Q: What does optB88-vdW//r2SCAN+rVV10 give for the reaction Hf(MeCp)2Me(OMe) → Hf(MeCp)2(OMe)* + Me* (Hf(MeCp)2Me(OMe) = methoxo(methyl)bis(methylcyclopentadienyl)hafnium) on clean C54-TiSi2(001) (lateral cell area: 1.57 nm²) (remark: r2SCAN+rVV10 missed its lab check on barriers; a lower, reacted state exists; the saddle may be that of another motion; the slab has a lower form)?
A: The energy barrier with respect to the adsorbed state is 0.30 eV.

Q: What does rev-vdW-DF2//r2SCAN+rVV10 give for the reaction HfCp(NMe2)3 → C11H22HfN3* + H* (by C-H scission; HfCp(NMe2)3 = (cyclopentadienyl)tris(dimethylamido)hafnium) on clean NiSi(010) (Pnma setting, b the shortest axis) (lateral cell area: 1.13 nm²) (remark: r2SCAN+rVV10 missed its lab check on barriers; crowded by its periodic images; the slab has a lower form)?
A: The energy barrier with respect to the adsorbed state is 1.21 eV and the transition-state energy relative to the separated reactants is -0.63 eV.

Q: What does rev-vdW-DF2//r2SCAN+rVV10 give for the reaction [C6H5N]H* + Hf(NMe2)4 → [C6H5N]Hf(NMe2)3* + HNMe2 (Hf(NMe2)4 = tetrakis(dimethylamido)hafnium) at a full inhibitor layer of aniline (bound by aniline → C6H6N* + ½ H2; 3.3 per nm²) on Ru(10-10) (clean surface) (lateral cell area: 0.92 nm²) (remark: not checked against measurements; crowded by its periodic images; its electronic state is in doubt; r2SCAN+rVV10's magnetism here may be an artefact)?
A: The energy barrier with respect to the adsorbed state is 1.57 eV.

Q: What does HSE06-D3(BJ)//r2SCAN+rVV10 give for the reaction RuCp2 → Ru(C5H5)* + C5H5* (RuCp2 = bis(cyclopentadienyl)ruthenium) on amorphous Al2O3 with 7.2 × 10¹⁴ F atoms/cm² (lateral cell area: 1.11 nm²) (remark: r2SCAN+rVV10 missed its lab check on barriers; a lower path may exist; a structure isn't fully relaxed; one patch of a glass that a learned potential made; the slab has a lower form)?
A: The energy barrier with respect to the adsorbed state is 3.34 eV and the transition-state energy relative to the separated reactants is 2.25 eV.

Q: What does r2SCAN+rVV10 give for the reaction Ru(tmm)(CO)3 → Ru(CO)3* + tmm* (Ru(tmm)(CO)3 = tricarbonyl(trimethylenemethane)ruthenium) on Cu(110) (clean surface) (lateral cell area: 1.08 nm²) (remark: this method missed its lab check on barriers; a higher saddle may lie on the way; crowded by its periodic images; the adsorbed molecule has a nearly broken bond)?
A: The energy barrier with respect to the adsorbed state is 0.40 eV.

Q: What does RPBE//r2SCAN+rVV10 give for the reaction Ru(chd)(CO)3 → Ru(chd)(CO)2* + CO* (Ru(chd)(CO)3 = tricarbonyl(1,3-cyclohexadiene)ruthenium) on Pt(111) (clean surface) (lateral cell area: 1.07 nm²) (remark: r2SCAN+rVV10 missed its lab check on barriers; a higher saddle may lie on the way; an unconfirmed saddle; its electronic state is in doubt; the adsorbed molecule has a nearly broken bond)?
A: The energy barrier with respect to the adsorbed state is 0.12 eV.

Q: What does rev-vdW-DF2//r2SCAN+rVV10 give for the reaction aniline → NHPh* + H* (by N-H scission) on CoSi2(111) terminating in a Si-Co-Si sandwich layer, without adsorbates (lateral cell area: 1.10 nm²) (remark: r2SCAN+rVV10 missed its lab check on barriers)?
A: The energy barrier with respect to the adsorbed state is 0.92 eV and the transition-state energy relative to the separated reactants is -0.12 eV.

Task: estimate the optB88-vdW//r2SCAN+rVV10 result for the reaction Hf(MeCp)2Me2 → Hf(MeCp)Me2* + MeCp* (Hf(MeCp)2Me2 = dimethylbis(methylcyclopentadienyl)hafnium) on bare TiN(100) (1.78 nm² cell) (remark: r2SCAN+rVV10 missed its lab check on barriers).
Answer: energy barrier with respect to the adsorbed state 1.39 eV and transition-state energy relative to the separated reactants 0.18 eV

Task: estimate the HSE06-D3(BJ)//r2SCAN+rVV10 result for the reaction Mo(PhEt)(PhEt·H)* + H2 → Mo(PhEt·H)(H2)* + PhEt (with the co-reactant's H-H bond parted) on amorphous TiO2 with 4.1 OH per nm² after the reaction O-H* + Mo(PhEt)2 → O-Mo(PhEt)(PhEt·H)* (lateral cell area: 1.46 nm²) (remark: not checked against measurements; a higher saddle may lie on the way; a lower path may exist; an unconfirmed saddle; its electronic state is in doubt; one patch of a glass that a learned potential made; the precursor's own reaction is doubtful).
Answer: energy barrier with respect to the adsorbed state 1.30 eV and transition-state energy relative to the separated reactants 1.18 eV

Q: What does HSE06-D3(BJ)//r2SCAN+rVV10 give for the reaction Si-H* + RuCp2 → Si-Ru(C5H5)* + CpH (RuCp2 = bis(cyclopentadienyl)ruthenium) on Si(110) covered by a monolayer of hydrogen (one atom bound to each uppermost Si) (lateral cell area: 1.25 nm²) (remark: r2SCAN+rVV10 missed its lab check on barriers)?
A: The energy barrier with respect to the adsorbed state is 2.52 eV and the transition-state energy relative to the separated reactants is 1.99 eV.

Q: What does r2SCAN+rVV10 give for the reaction C6H9* + H2O → BuCCH + OH* at a full inhibitor layer of 1-hexyne (bound by BuCCH + OH* → C6H9* + H2O; 5.0 per nm²) on a-HfO2 slab with 6.7 surface OH per nm² (lateral cell area: 1.19 nm²) (remark: this method missed its lab check on layers' densities and losses; one patch of a glass that a learned potential made; other bonds change too; the reference surface relaxed to a lower form)?
A: The energy barrier with respect to the adsorbed state is 0.70 eV, the transition-state energy relative to the separated reactants is -0.22 eV, the reaction energy before product desorption, relative to the separated reactants is -1.10 eV, the E(separated products) − E(separated reactants) is -0.73 eV and the by-product desorption energy is 0.37 eV.

Q: What does ωB97M-V//r2SCAN+rVV10 give for the reaction O-H* + Cu(hfac)2 → O-Cu(hfac)* + Hhfac (Cu(hfac)2 = bis(hexafluoroacetylacetonato)copper) on amorphous SiO2 with 4.1 OH per nm² (2.90 nm² cell) (remark: r2SCAN+rVV10 missed its lab check on barriers; one patch of a glass that a learned potential made; the slab has a lower form)?
A: The energy barrier with respect to the adsorbed state is 1.07 eV and the transition-state energy relative to the separated reactants is -0.37 eV.

Q: What does rev-vdW-DF2//r2SCAN+rVV10 give for the reaction Ru(tmm)(CO)3 → Ru(tmm)(CO)2* + CO (Ru(tmm)(CO)3 = tricarbonyl(trimethylenemethane)ruthenium) on hydroxylated rutile-type SnO2(110) with 4.7 μ1-OH and 4.7 μ2-OH per nm² (lateral cell area: 1.29 nm²) (remark: r2SCAN+rVV10 missed its lab check on barriers; sensitive to the slab's thickness)?
A: The energy barrier with respect to the adsorbed state is 1.62 eV and the transition-state energy relative to the separated reactants is 1.18 eV.

Task: estimate the optB88-vdW//r2SCAN+rVV10 result for the reaction C5H13O3Si* + H2O → C5H14O3Si + OH* at a full inhibitor layer of trimethoxy(propyl)silane (bound by Si(nPr)(OMe)3 + H* → SiC5H13O2* + CH4O; 2.0 per nm²) on amorphous WO3 with 4.1 OH/nm² (model of the native oxide on W) (lateral cell area: 1.46 nm²) (remark: r2SCAN+rVV10 missed its lab check on layers' densities and losses; a higher saddle may lie on the way; one patch of a glass that a learned potential made).
Answer: energy barrier with respect to the adsorbed state 1.40 eV and transition-state energy relative to the separated reactants 1.05 eV

Task: estimate the HSE06-D3(BJ)//r2SCAN+rVV10 result for the reaction Ru(EtCp)* + H2 → RuH(EtCp)* + H* (with that H on an atom that held the fragment) on amorphous Si3N4 with 4.3 NH2 and 4.3 NH per nm², carrying the product of N-H* + Ru(EtCp)(NC4H4) → N-Ru(EtCp)* + pyrrole (lateral cell area: 1.16 nm²) (remark: not checked against measurements; a higher saddle may lie on the way; a lower path may exist; its edge-sharing tetrahedra may be unusually reactive; one patch of a glass that a learned potential made; the precursor's own reaction is doubtful; the slab has a lower form).
Answer: energy barrier with respect to the adsorbed state 0.92 eV and transition-state energy relative to the separated reactants 0.79 eV

Task: estimate the HSE06-D3(BJ)//r2SCAN+rVV10 result for the reaction N-H* + RuCp2 → N-Ru(C5H5)* + CpH (RuCp2 = bis(cyclopentadienyl)ruthenium) on amorphous Si2N2O with 1.7 NH2, 3.4 OH and 3.4 NH per nm² (1.18 nm² cell) (remark: r2SCAN+rVV10 missed its lab check on barriers; its edge-sharing tetrahedra may be unusually reactive; one patch of a glass that a learned potential made; the slab has a lower form).
Answer: energy barrier with respect to the adsorbed state 2.59 eV and transition-state energy relative to the separated reactants 1.73 eV

Q: What does ωB97M-V//r2SCAN+rVV10 give for the reaction Ru(dmpd)* + H2 → RuH* + Hdmpd on hydroxylated monoclinic ZrO2(-111), with 4.5 bridging OH per nm², carrying the product of O-H* + Ru(dmpd)2 → O-Ru(dmpd)* + Hdmpd (1.33 nm² cell) (remark: not checked against measurements; includes a rearrangement of the surface; the precursor's own reaction is doubtful)?
A: The energy barrier with respect to the adsorbed state is 1.02 eV.

Task: estimate the optB88-vdW//r2SCAN+rVV10 result for the reaction [C4H9O3P]H* + MoCl5 → [C4H9O3P]MoCl4* + HCl at a full inhibitor layer of butylphosphonic acid (bound by BuPO3H2 → PC4H10O3* + ½ H2; 5.4 per nm²) on bare Co(0001) (1.47 nm² cell) (remark: not checked against measurements; from a constrained structure, not a true saddle; the adsorbed precursor is ionized, so this holds only at about one per cell).
Answer: energy barrier with respect to the adsorbed state 5.28 eV

Task: estimate the optB88-vdW//r2SCAN+rVV10 result for the reaction C5H15N2Si* → CH3* + C4H12N2Si* at a full inhibitor layer of tris(dimethylamino)(methyl)silane (bound by SiMe(NMe2)3 → SiC5H15N2* + C2H6N*; 1.3 per nm²) on Mo(110) (clean surface) (lateral cell area: 1.54 nm²) (remark: r2SCAN+rVV10 missed its lab check on layers' densities and losses; a higher saddle may lie on the way).
Answer: activation energy 0.90 eV

Q: What does HSE06-D3(BJ)//r2SCAN+rVV10 give for the reaction Si-H* + Hf(MeCp)2Me(OMe) → Si-Me* + HfH(MeCp)2(OMe) (Hf(MeCp)2Me(OMe) = methoxo(methyl)bis(methylcyclopentadienyl)hafnium) on 4H-SiC(0001) with 1 ML of H (one atop each surface Si) (lateral cell area: 0.98 nm²) (remark: r2SCAN+rVV10 missed its lab check on barriers; a lower path may exist; on the hexagonally stacked one of this polytype's two terraces)?
A: The energy barrier with respect to the adsorbed state is 2.44 eV and the transition-state energy relative to the separated reactants is 1.62 eV.

Task: estimate the r2SCAN+rVV10 result for the reaction WF6 → WF5* + F* at a full inhibitor layer of acetic acid (bound by AcOH → C2H3O2* + ½ H2; 7.4 per nm²), less one molecule per cell, on W(110) (clean surface) (lateral cell area: 1.48 nm²) (remark: not checked against measurements; from a constrained structure, not a true saddle; the adsorbed precursor is ionized, so this holds only at about one per cell; the inhibitors move aside, over an unknown barrier).
Answer: energy barrier with respect to the adsorbed state 2.05 eV

Q: What does r2SCAN+rVV10 give for the reaction Hf(NMe2)4 → Hf(NMe2)3* + NMe2* (Hf(NMe2)4 = tetrakis(dimethylamido)hafnium) on bare Ir(111) (1.02 nm² cell) (remark: this method missed its lab check on barriers; crowded by its periodic images; the saddle may be that of another motion)?
A: The energy barrier with respect to the adsorbed state is 0.81 eV and the transition-state energy relative to the separated reactants is -3.30 eV.

Q: What does optB88-vdW//r2SCAN+rVV10 give for the reaction Ru(EtCp)2 → Ru(EtCp)* + EtCp* (Ru(EtCp)2 = bis(ethylcyclopentadienyl)ruthenium) on pristine NiAl(110) (lateral cell area: 0.92 nm²) (remark: r2SCAN+rVV10 missed its lab check on barriers; a lower path may exist; crowded by its periodic images)?
A: The energy barrier with respect to the adsorbed state is 1.91 eV and the transition-state energy relative to the separated reactants is 0.82 eV.

Q: What does HSE06-D3(BJ)//r2SCAN+rVV10 give for the reaction Mo(cht)(CO)2* + H2 → MoH(CO)2(cht·H)* on Cu2O(100) with 5.6 bridging OH per nm² (a model of copper's native oxide), carrying the product of Mo(cht)(CO)3 → Mo(cht)(CO)2* + CO (lateral cell area: 1.43 nm²) (remark: not checked against measurements; the reference surface relaxed to a lower form)?
A: The energy barrier with respect to the adsorbed state is 1.13 eV, the transition-state energy relative to the separated reactants is 1.00 eV and the reaction energy before product desorption, relative to the separated reactants is 0.42 eV.